DFT results

DFT-PBE predicts that TiTa2Si6 (space group C222) (-1% uniaxial strain along [010]) has a mean density of states in a window of roughly ±0.2 eV centred on E_F of 0.240 states/eV per atom, an E(ε) − E(0) of 1.605 meV/atom and a uniaxial normal stress (compression negative) of -3.512 GPa.

revTPSS gives CoPt3SiGe3 (space group Pm) (on the lattice of CoNi3SiGe3) a mean density of states in a window of roughly ±0.2 eV centred on E_F of 0.229 states/eV per atom.